Calculations on ZnRe₃Zr₂ in No. 194 with r2SCAN yield an energy above competing phases of 8 meV/atom.